Computed values

(101)-oriented alpha-cristobalite SiO2 with 4.9 Q3 Si-OH surface sites per nm², band of the antisymmetric Si-O stretch of O bonded to two Si (one mode per cell) at the reacting site before the step O-SiMe3* + AlMe3 → O-AlMe2* + SiMe4 (earlier: SiMe3(NMe2) binds at O-H and loses NMe2 as HNMe2), lateral cell size 1.6 nm² by rev-vdW-DF2 (remark: not checked against measurements) → infrared intensity per cell for polarization perpendicular to the surface 340 km/mol